Calculated properties

- La, (0001) film, about 15 Å thick, with Ce for the outermost La: PBEsol mean NN distance 3.479 Å, height difference Δz between the highest and lowest atoms 11.54 Å, nearest-neighbor distance between a substituted site and the rest of the film 3.434 Å
- rhombohedral ordered Sn0.25Ge0.75S0.5Se0.5 (R3m), (11-20) surface, 3.9 Å thick: PBEsol mean NN distance 2.495 Å, z_max − z_min of the slab's atomic positions 2.232 Å, shortest interatomic distance d_min 2.430 Å
- tetragonal Sc2MoGa5 (I4mm), (100) surface, 15.3 Å thick: r²SCAN mean NN distance 2.629 Å, z_max − z_min of the slab's atomic positions 14.79 Å, shortest interatomic distance d_min 2.495 Å
- Ba2CaUO6 (P21/c), (010) surface, 6.1 Å film: HSE06 mean NN distance 2.102 Å, z_max − z_min of the slab's atomic positions 4.977 Å, shortest interatomic distance d_min 1.920 Å
- IrNiSi (P4/nmm), (001) surface, 11.9 Å film: r²SCAN mean NN distance 2.367 Å, z_max − z_min of the slab's atomic positions 9.877 Å, shortest interatomic distance d_min 2.313 Å
- orthorhombic TaVSi (Pnma), (001) surface, 15.7 Å thick: r²SCAN mean NN distance 2.486 Å, z_max − z_min of the slab's atomic positions 14.14 Å, shortest interatomic distance d_min 2.422 Å
- 1T-PdSe2 (P-3m1), two-dimensional crystal, 3 ML: r2SCAN+D3(BJ) mean NN distance 2.511 Å, height difference Δz between the highest and lowest atoms 12.62 Å, mean interlayer spacing ⟨d⟩ 4.996 Å
- orthorhombic Ga2AlN2P (Imm2), (100) surface, 5.1 Å thick: HSE06 mean NN distance 1.929 Å, z_max − z_min of the slab's atomic positions 4.247 Å, shortest interatomic distance d_min 1.796 Å
- Ni6In2N (Fm-3m), (111) surface, 13.0 Å film: r²SCAN mean NN distance 2.056 Å, z_max − z_min of the slab's atomic positions 11.58 Å, shortest interatomic distance d_min 1.844 Å
- orthorhombic Pd2NiTe2 (Ibam), (010) surface, 22.5 Å thick: r²SCAN mean NN distance 2.580 Å, z_max − z_min of the slab's atomic positions 20.59 Å, shortest interatomic distance d_min 2.518 Å
- tetragonal Fe5PtPd3Ni (P4mm), (110) surface, 5.6 Å thick: r²SCAN mean NN distance 2.550 Å, z_max − z_min of the slab's atomic positions 3.906 Å, shortest interatomic distance d_min 2.385 Å
- VCu2, (101) film, about 10 Å thick ({331} on the underlying cubic axes), with Ag for the outermost Cu: PBEsol mean NN distance 2.464 Å, height difference Δz between the highest and lowest atoms 9.388 Å, nearest-neighbor distance between a substituted site and the rest of the film 2.647 Å
- tetragonal VAu3 (P4/nmm), (110) surface, 6.6 Å thick: PBEsol mean NN distance 2.661 Å, z_max − z_min of the slab's atomic positions 4.475 Å, shortest interatomic distance d_min 2.409 Å
- monoclinic ordered PbS0.2Se0.4Te0.4 (C2/m), (010) surface, 8.8 Å thick: r²SCAN mean NN distance 2.885 Å, z_max − z_min of the slab's atomic positions 7.222 Å, shortest interatomic distance d_min 2.745 Å
- AuAsTe (Pnma), (001) surface, 8.6 Å film: PBEsol mean NN distance 2.508 Å, z_max − z_min of the slab's atomic positions 8.030 Å, shortest interatomic distance d_min 2.412 Å
- orthorhombic CaIrIn4 (Pmma), (001) surface, 22.3 Å thick: r²SCAN mean NN distance 2.810 Å, z_max − z_min of the slab's atomic positions 20.57 Å, shortest interatomic distance d_min 2.617 Å